{"compound": "RbUO2(AsO4)", "space_group": "C2/c", "method": "HSE06", "computed band-gap energy [eV]": 4.5}
{"compound": "Co5AlO8", "space_group": "R-3m", "method": "r2SCAN+U shifted to the HSE06 gap", "lowest photon energy with direct absorption coefficient α_dir ≥ 1 μm⁻¹ [eV]": 3.49, "computed absorption threshold measured from the band-gap energy [eV]": 0.12, "lowest photon energy with direct absorption coefficient α_dir ≥ 10 μm⁻¹ [eV]": 3.66, "direct absorption coefficient at 589 nm [per μm]": 0.00, "theoretical maximum power conversion efficiency of a 0.5 μm thick solar cell from direct absorption [%]": 1.3}
{"compound": "ZrPd3Ge2", "space_group": "Pmc21", "method": "r²SCAN", "imaginary dielectric function ε2 (interband only) at 0.5 eV": 60, "imaginary dielectric function ε2 (interband only) at 0.75 eV": 39, "imaginary dielectric function ε2 (interband only) at 1 eV": 35, "imaginary dielectric function ε2 (interband only) at 1.25 eV": 28, "imaginary dielectric function ε2 (interband only) at 1.5 eV": 24, "imaginary dielectric function ε2 (interband only) at 2 eV": 16}
{"compound": "Nb3NiC", "space_group": "Cmcm", "method": "r²SCAN", "elastic tensor component C11 [GPa]": 342, "elastic tensor component C12 [GPa]": 193, "elastic tensor component C13 [GPa]": 162, "elastic tensor component C22 [GPa]": 302, "elastic tensor component C23 [GPa]": 137, "elastic tensor component C33 [GPa]": 409}